Computed values

* single Cu atom adsorbed on Ta(110) with 1/4 of the top-layer Ta atoms replaced by Cu: r2SCAN+rVV10 (remark: the added element's arrangement is assumed) d_TS(ad–Ta), shortest, lowest-barrier hop 2.51 Å, Δz from the clean surface's topmost atom, at the saddle point of the hop with the lowest activation energy 2.00 Å, Bader charge at the saddle point for the most favorable hop -0.40 e, size of the adatom's Hirshfeld spin moment at the activated state of the easiest hop 0.00 Bohr magnetons